First-principles data

At the HSE06 on r2SCAN geometries level, I-doped cubic ZnS (F-43m) with 3.12% of the S sites substituted (8.0×10²⁰ cm⁻³) (periodically repeated neutral dopants, lattice constants fixed at the undoped r2SCAN values, no SOC) (remark: this method missed its lab check) shows a computed energy gap change due to doping, between the band edges of host character of -0.091 eV. At the harmonic transition-state theory on rev-vdW-DF2 level, the reaction IrCl(CO)3* + B* → Ir(CO)3* + BCl* on Ir(111) precovered with 21.3 B per nm² (1.03 nm² cell) (remark: this method missed its lab check on clean surfaces' barriers; the surface itself rearranges; an adsorbed state may be short-lived; the search may have missed a lower arrangement of the layer; may be too fast, as any rise to the separated fragments isn't counted) shows a log10 of the forward rate constant in s⁻¹ at 200 °C, per site at unit coverages of 3.9, a log10 of the forward rate constant in s⁻¹ at 300 °C, per site at unit coverages of 5.8 and a log10 of the forward rate constant in s⁻¹ at 400 °C, per site at unit coverages of 7.2. According to r2SCAN+rVV10, the etch step (*O)2SiF2 + HF(g) → (*O)SiF3 + *OH (HF breaking the Si-O back bond; once the site has reacted with 1 HF) on SiO₂ (amorphous, free surface OH: 1.4 nm⁻²) (Si site, starting coordination 2 F (1.58, 1.58 Å) + 2 O (1.59, 1.61 Å), rupture of the 1.59 Å bond, lateral cell area 1.45 nm²) (remark: one patch of a glass that a learned potential made; one site of one small amorphous model; the surface is metastable, as it has a lower form) has a HOMO level of the slab before the etch step (E_vac = 0) of -8.19 eV and a vacuum-aligned LUMO level of the starting slab of -2.19 eV. According to r2SCAN, GaN in the flat-layer P6_3/mmc-type hexagonal structure (planarity imposed), with Ca on 16.7% and Si on 16.7% of cation sites (epitaxially strained to the (0001) plane of the wurtzite phase at +2% biaxial strain, single Ga₃₂Ca₈Si₈N₄₈ SQS) (remark: the same calculation in HSE06 missed its lab check) has a computed electronic band gap (counting any defect levels) of 1.51 eV. According to r2SCAN+rVV10, the reaction ZrH2* + F* + SiH4(g) → ZrH3* + SiH3F(g) at a top Zr atom (originally bonded to 6 F) on (-111) surface of β-ZrF₄ (1.80 nm² surface cell) (remark: not checked against measurements) has an energy of reaction for ligand uptake of 0.87 eV. According to HISS, N on C's site next to interstitial N in 4H-SiC (P63mc) (on the quasi-cubic site of C, net spin 0 μB at charge +2 and 1 μB at charge +1) (remark: the pair isn't bound at some charges; this method missed its lab check) has a double donor level (2+/1+) above E_v of 0.61 eV and a double donor level (2+/1+) below E_c of 3.08 eV. At the r2SCAN level, a vacancy–Ge defect pair (VO–GeY) in cubic Y₂O₃ (most stable geometry for each charge state) (remark: its two charges lie on unlike sites or axes; not checked against measurements) shows a transition level (3+/1+) above E_v of 1.91 eV, a pressure coefficient of ε(+3/+1) − E_V of 3 meV/GPa and a ∂(E_CBM − ε(+3/+1))/∂P of 25 meV/GPa. At the LAK ΔSCF on r2SCAN geometries level, an In atom (neighbours O at 2.05, 2.16, 2.23 and 2.23 Å; H at 1.87 Å; nearest metal Zn at 3.13 Å; 1.87 Å from the defect) at an O vacancy with one H 3.6 Å away (charge -1; as H on metal; the missing O was bonded to 3 In and 1 Ga; the metals nearest to the vacant site are Zn at 1.5 Å, Ga at 1.6 Å, In at 2.5 Å, Zn at 2.8 Å and Zn at 3.5 Å) in amorphous In-Ga-Zn oxide (In:Ga:Zn = 3:1:2) (remark: not checked against measurements; a learned potential made the glass; it may ionize in a larger cell; metals trap two of the electrons, and in HSE06 such forms are almost never as stable as charge +1; without the cell's charged background, about 0.2 eV higher per unit of positive charge) shows an In 3d core-level shift (CLS) from the mean In binding energy in the pristine film of -0.07 eV. According to r2SCAN, magnesium substituted for silicon at the (131) twin boundary in C54-structured TiSi₂ (one solute atom per 0.73 nm², substituted for Si lying 1.5 Å from the boundary plane, a and c taken as the shortest and longest axes) (remark: not checked against measurements) has a segregation energy relative to a substitutional site in bulk TiSi₂ (negative = favorable segregation) of -0.47 eV. At the transition-state theory on RPBE with r2SCAN+rVV10's prefactor level, a single In adatom on TiN(111), with a full layer of NH in the places of the next N (remark: the same calculation in r2SCAN+rVV10 missed its lab check on barriers; an idealized termination) shows a jump rate per path along the easiest diffusion direction at 25 °C of 1.3e+09 s⁻¹, a jump rate per path along the easiest diffusion direction at 100 °C of 5.8e+09 s⁻¹, a jump rate per path along the easiest diffusion direction at 250 °C of 3.3e+10 s⁻¹ and a jump rate per path along the easiest diffusion direction at 400 °C of 8.6e+10 s⁻¹. According to r2SCAN+rVV10//rev-vdW-DF2, the reaction AlH2(dmap)* → AlH(dmap)* + H* on Al-terminated NiAl(100) (dmap: 1-dimethylamino-2-propoxide) (remark: this method puts whole depositions too far uphill) has an energy change of the surface reaction, each species adsorbed on its own of 0.24 eV. At the RPBE + harmonic transition-state theory on rescaled r2SCAN geometries and vibrations level, migration of the Ar interstitial in OsAl intermetallic (Pm-3m) (remark: not checked against measurements; the small cell strains the interstitial, raising its energy; the small cell strains the saddle, raising its energy; most of the impurity would be trapped at vacancies, so a measured diffusivity would be lower) shows a log₁₀[D(100 °C)/(m² s⁻¹)] of -14.2, a log₁₀[D(400 °C)/(m² s⁻¹)] of -11.1, a log₁₀[D(800 °C)/(m² s⁻¹)] of -9.6, a diffusion activation energy Q (from the slope of the Arrhenius plot at 400 °C) of 0.52 eV and a log10 of the diffusion pre-exponential factor D_0 (m²/s) at 400 °C of -7.1. At the r2SCAN+rVV10 level, the reaction Si-C + HBr → Si-Br + H-C of one molecule with one Si-C bond in organosilicate glass (SiCOH) with 25% of its bridges as Si-CH₂-Si (Si₃₂C₁₆O₄₈H₃₂ model) (one site picked for a low-lying TS, d(Si–C) = 1.87 Å, attacked Si bound to 2 O + 2 C, leaving C to 2 H + 2 Si, ∠Si–C–X = 109°, 110°, 111°) (remark: this method missed its lab check on reaction energies; the glass is a bond-switching model) shows an energy change on reaction, starting from the free gas and the gas-free glass (negative when favoured) of 0.08 eV. According to ωB97M-V//ωB97X-D3(BJ), the oxo-transfer reaction PtCl₂(CO)₂ + N₂O → PtOCl₂(CO)₂ + N₂ in the gas phase (remark: this method missed its lab check on transition metals' reaction enthalpies; a species has a lower, rearranged form; strong spin-orbit coupling is left out) has an enthalpy of reaction at 298 K of 149.2 kJ mol⁻¹, a molar Gibbs energy change on reaction at 100 °C and a pressure of 1 bar of 139.0 kJ mol⁻¹, a molar Gibbs energy change on reaction at 200 °C and a pressure of 1 bar of 136.5 kJ mol⁻¹, a molar Gibbs energy change on reaction at 300 °C and a pressure of 1 bar of 133.9 kJ mol⁻¹ and a molar Gibbs energy change on reaction at 400 °C and a pressure of 1 bar of 131.3 kJ mol⁻¹. At the r2SCAN on HSE06 geometries level, a Na–Na defect pair (NaSr–NaSr) in tetragonal SrTiO₃ (I4/mcm) (charge -1, spin 1/2, about C1 symmetry, nucleus: O with 2 Ti at 1.89 to 2.08 Å and 2 Sr at 2.63 to 2.73 Å, 2.65 Å from the atom with the most spin, mean of 2 alike) (remark: this charge is never the stable one; some of the distortion may be the host's own) shows an eQV_zz/h at the ¹⁷O nucleus of -1.84 MHz and a spin density integrated over the atom's Voronoi cell of 0.097 electrons. According to r2SCAN on r2SCAN+rVV10 geometries, a surface Zr atom (bonded to 6 O, and to F of the adsorbate; 1.5 Å below the adsorbate-free surface's top heavy atom; one of 2 alike) beside intact adsorbed WF6 on OH-terminated m-ZrO₂(-111) (4.5 bridging OH nm⁻²) (coverage 0.75 × 10¹⁴ cm⁻²) (remark: a bond of the surface opens) has a ground-state partial charge on Zr from Bader analysis of 2.69 e, a Q_Bader of Zr (final state, incl. core-hole charge) of 2.75 e and a full span of initial-state Zr 3d5/2 XPS shifts within the set of like atoms (highest − lowest) of 0.06 eV. At the transition-state theory on PBEsol with r2SCAN+rVV10's prefactor level, the Co monomer on Cu(111) with a quarter of the first-layer atoms replaced by Zr (remark: not checked against measurements; the adatom is metastable, as it's lower once it enters or rearranges the surface; functionals disagree on its spin; the added element's arrangement is assumed) shows a jump rate per path along the easiest diffusion direction at 25 °C of 2.1e+06 s⁻¹, a jump rate per path along the easiest diffusion direction at 100 °C of 3.9e+07 s⁻¹, a jump rate per path along the easiest diffusion direction at 250 °C of 1.1e+09 s⁻¹ and a jump rate per path along the easiest diffusion direction at 400 °C of 6.9e+09 s⁻¹. At the HSE06 level, interstitial H (charge 0; as H on metal; nearest metals Zn at 1.7 Å, In at 2.4 Å, Zn at 2.8 Å, In at 2.9 Å and Zn at 3.1 Å) in a-In-Zn-O (cation ratio In:Zn = 1:2) (remark: not checked against measurements; a learned potential made the glass; the structure isn't a minimum in HSE06) shows a formation energy of this charge state above the mean of its two neighbours, positive if never stable, hydride only at -1 of 1.97 eV. At the r2SCAN level, Ti-substituted Pca2₁ Hf₀.₅Zr₀.₅O₂, 12.5% of cation sites ((001) film with ε_xx = ε_yy = -2% in the film plane, one Hf₁₄Zr₁₄Ti₄O₆₄ SQS supercell, homogeneous reversal, former spacer layers carrying the polarization afterwards and former polar layers acting as spacers) (remark: not checked against measurements) shows a polarization switching barrier of 67.4 meV per formula unit, an end-point energy difference of the switching path (final minus initial) at fixed dopant arrangement of 0.2 meV per formula unit and a switched charge density along c divided by two (P_s) of 59.9 μC/cm². According to r2SCAN+rVV10//rev-vdW-DF2, SiCl₂SiCl₃* on Si-terminated IrSi(011) (b < a < c) at a preadsorbed P coverage of 10.2 nm⁻² (surface cell area 1.57 nm²) (remark: the same calculation in rev-vdW-DF2 missed its lab check on clean surfaces; the surface itself rearranges; an adsorbed state may be short-lived) has a formation energy relative to HCl(g), SiH₄(g) and H₂(g) of -4.89 eV and an adsorption energy relative to that on the clean surface (positive = destabilized) of 1.27 eV. According to HSE06-D3(BJ)//r2SCAN+rVV10, the reaction AlCl3(g) + H* → AlCl2* + HCl(g) (exchange with a surface group; the molecule's Cl atom bonds to the surface group's H atom, and the rest of the molecule stays on the surface) at a surface N adatom on H-covered GaN(0001)-(2×2) surface with N adatoms (1.05 nm² surface cell) (remark: not checked against measurements) has an adsorption energy before reaction (negative if bound) of -3.77 eV and an energy of reaction between isolated reactants and isolated products of 0.08 eV. At the r2SCAN + T-matrix and Boltzmann transport level, Pb on the Mg site (PbMg) in magnesium oxide MgO (N_defect = 1e20 cm^-3, charge state +2, free-carrier scattering omitted) (remark: this method missed its lab check on dopants that give free carriers; the defect's scattering is probably a little low) shows a thermal conductivity (lattice part, 200 K) of 45.3 W/(m K), a thermal conductivity (lattice part, 400 K) of 27.2 W/(m K) and a thermal conductivity (lattice part, 600 K) of 18.8 W/(m K). At the ωB97M-V//ωB97X-D3(BJ) level, the gas-phase ion-pair formation e⁻ + Y(NH2)(OiPr)2 → Y(OiPr)2⁺ + NH2⁻ + e⁻ (remark: not checked against measurements) shows a thermochemical threshold at 0 K of 8.72 eV. According to HSE06 ΔSCF on r2SCAN+rVV10 geometries, a C atom (in C6H17HfN2O; bonded to 3 H and N; one of 2 alike) of the adsorbed product of the step O-Hf(NEtMe)3* + H2O → O-Hf(NEtMe)2(OH)* + HNEtMe (earlier: Hf(NEtMe)4 binds at O-H and loses NEtMe as HNEtMe) on amorphous Ta₂O₅ surface with OH at an areal density of 4.7 nm⁻² (coverage 0.79 × 10¹⁴ cm⁻²) (remark: its lab check passed, but had no case like this; one small patch, and a learned potential made the glass; the surface is metastable, as it has a lower form; the product may have lower forms) has a C 1s core ionization energy (relative to the vacuum level of the surface with no adsorbate, calibrated using one experimental peak) of 290.08 eV. According to ωB97X-D3(BJ), the gas-phase abstraction Al(CH3)3 + CF3 → Al(CH2)(CH3)2 + CHF3 has a doublet TS entropy relative to isolated reactants (T = 298 K, p = 1 bar) of -158.0 J/(mol K) and a ZPVE term in the enthalpy barrier for the doublet channel with respect to infinitely separated reactants of -9.0 kJ mol⁻¹. According to r2SCAN+rVV10//rev-vdW-DF2, the reaction Al(N(CH3)2)(acac)* → Al(acac)* + N(CH3)2* on Al/Cu-terminated θ-CuAl2(101) (acac: acetylacetonate) (remark: this method puts whole depositions too far uphill) has an energy change of the surface reaction, each species adsorbed on its own of 0.45 eV. At the r2SCAN-D4/SMD//B3LYP-D4 level, the aqueous reaction between the NH₂O⁻ anion and Si(OH)F₂-CH₂SiH₃ (a cluster analogue of SiC or SiCO) that breaks the Si–C linkage (microsolvated by 3 extra waters, 1 mol/L etchant, associative route) (remark: this method missed its lab check) shows a Gibbs free energy of activation ΔG‡ at 25 °C for the greatest climb from the reactants or any previously reached minimum (whether or not on the path) of 105.0 kJ mol⁻¹ and a decadic logarithm of the Eyring–Polanyi rate per bond in s⁻¹ at 25 °C with etchant at 1 mol dm⁻³ of -5.6. At the r2SCAN ΔSCF on r2SCAN+rVV10 geometries level, a C atom (in a molecule with no bond to the surface; bonded to 2 C and S) of intact adsorbed PhSH on Ru(0001) slab with H adatoms in threefold fcc sites at full monolayer coverage (coverage 0.99 × 10¹⁴ cm⁻²) (remark: its lab check passed, but had no case like this; a charge-transfer final state, so the main line may lie higher) shows a C 1s core-level binding energy relative to E_F (calibrated against one experimental peak) of 285.08 eV. According to r2SCAN + transition-state theory with a kT/h prefactor, a Si_3≡C• defect near the interface of SiO₂ on the polar faces of 4H-SiC (0.8 Å into the 4H-SiC from interface 2, the C face, (000-1), of 4H-SiC against SiO2, total charge -1, reaction: C-H → bare C + H in a nearby bond) (remark: one path at one site in one model; the bonds that change differ from those named; the same calculation in HSE06 missed its lab check) has a log10(k_forward [s⁻¹]), ZPE included, at 125 °C of -21.1, a log10(k_forward [s⁻¹]), ZPE included, at 400 °C of -7.0, a log10 of the ZPE-corrected reverse rate constant in s⁻¹ at 125 °C of -11.5 and a log10 of the ZPE-corrected reverse rate constant in s⁻¹ at 400 °C of -1.3. According to r2SCAN+rVV10 on rev-vdW-DF2 geometries, an ordered monolayer of the alkyne C14H26 (R-C≡CH → RCC* + ½ H2, R = dodecyl) on pristine Ni(111) (grafting density 4.81 molecules/nm², 1 per simulation cell) (remark: not checked against measurements; uncertain by about 0.2 μB) has a spin moment change Δm_s of the FM slab on coating of -1.1 μB per molecule. At the r2SCAN on HSE06 geometries level, a vacancy–S defect pair (VO–SO) in baddeleyite-type HfO₂ (charge +1, spin 1/2, on the O site with 3 Hf at a mean 2.08 Å and the O site with 3 Hf at a mean 2.08 Å, about C1 symmetry, nucleus: Hf with 7 O at 2.04 to 2.24 Å, 3.47 Å from the atom with the most spin) (remark: hardly checked against measurements for such a metal; the orbital term is left out, and may be large; the isotropic part lacks core polarization) shows an isotropic hyperfine coupling constant of ¹⁷⁷Hf of 12.7 MHz and an axial part (A∥ − A_iso)/2 of the ¹⁷⁷Hf hyperfine tensor of 0.45 MHz. According to LAK on r2SCAN geometries, an In atom (bonded to 4 O and 1 H; to 6 O without the defect; 1.94 Å from the defect) at an O vacancy holding two H (charge +2; as one H on metal and a hydroxyl; the missing O was bonded to 2 In and 1 Ga; nearest metals In at 2.0 Å, In at 2.1 Å, Ga at 2.8 Å, Ga at 3.0 Å and Ga at 3.4 Å) in a-In–Ga–Zn–O with cation ratio In:Ga:Zn = 3:2:1 (remark: such values missed their lab check, which had only other elements; a learned potential made the glass) has a C_Q(¹¹⁵In) of 346 MHz.